1. WSi$_{2}$, (110)-oriented slab, ≈11 Å thick, W → Nb substitution at the outermost W sites: DFT (PBEsol) mean nearest-neighbour (NN) spacing 2.580 Å, thickness between the outermost atoms 9.156 Å, nearest-neighbour distance from a substitution site to the rest of the slab 2.604 Å
2. RhCo$_{2}$ [P$\bar{3}$m1], (10$\bar{1}$0) surface plane, 9.0 Å thick layer: DFT (PBE) mean nearest-neighbour (NN) spacing 2.445 Å, geometric slab thickness excluding atomic radii 7.713 Å, minimum interatomic distance 2.353 Å
3. Sb$_{2}$STe$_{2}$ [C2/m], (010) surface plane, 4.1 Å thick layer: DFT (PBE) mean nearest-neighbour (NN) spacing 2.610 Å, minimum interatomic distance 2.437 Å
4. Pt2Al9 [P21/c], (001) surface, 8.8 Å film: DFT (PBEsol) mean nearest-neighbour (NN) spacing 2.515 Å, geometric slab thickness excluding atomic radii 8.497 Å, minimum interatomic distance 2.472 Å
5. fluorite-type PtAl2 [Fm-3m], (110) surface, 10.4 Å film: DFT (PBEsol) mean nearest-neighbour (NN) spacing 2.516 Å, geometric slab thickness excluding atomic radii 8.197 Å, minimum interatomic distance 2.505 Å
6. Hf$_{2}$Zr$_{2}$Te$_{3}$S$_{2}$Se$_{3}$, isolated sheet: DFT (PBEsol) mean nearest-neighbour (NN) spacing 2.655 Å, thickness between the outermost atoms 3.914 Å, a-axis length 3.709 Å, cell parameter along the b axis 13.04 Å, mean S–neighbor distance (3 nearest neighbors) 2.521 Å, mean Te–neighbor distance (3 nearest neighbors) 2.886 Å
7. MgNi$_{2}$O$_{3}$ [P$\bar{3}$m1], (10$\bar{1}$0) surface plane, 10.3 Å thick layer: DFT (PBEsol) mean nearest-neighbour (NN) spacing 1.960 Å, geometric slab thickness excluding atomic radii 8.998 Å, minimum interatomic distance 1.829 Å
8. zinc-blende GaN [F$\bar{4}$3m], (110) surface plane, 9.5 Å thick layer: DFT-LDA mean nearest-neighbour (NN) spacing 1.887 Å, geometric slab thickness excluding atomic radii 7.926 Å, minimum interatomic distance 1.826 Å
9. MgZnO$_{2}$ [Pmc2$_{1}$], (010) surface plane, 11.2 Å thick layer: DFT (PBEsol) mean nearest-neighbour (NN) spacing 1.930 Å, geometric slab thickness excluding atomic radii 9.310 Å, minimum interatomic distance 1.888 Å
10. LaTaO$_{4}$ [I$\bar{4}$m2], (100) surface plane, 4.0 Å thick layer: DFT (PBEsol) mean nearest-neighbour (NN) spacing 1.967 Å, geometric slab thickness excluding atomic radii 2.880 Å, minimum interatomic distance 1.819 Å
11. hexagonal InN, (11$\bar{2}$0) surface plane, 7.2 Å thick layer: DFT (PBE) mean nearest-neighbour (NN) spacing 2.121 Å, geometric slab thickness excluding atomic radii 5.456 Å, minimum interatomic distance 2.084 Å
12. monoclinic Nb6C5 [C2/m], (110) surface, 9.1 Å film: DFT (PBE) mean nearest-neighbour (NN) spacing 2.092 Å, geometric slab thickness excluding atomic radii 8.023 Å, minimum interatomic distance 2.030 Å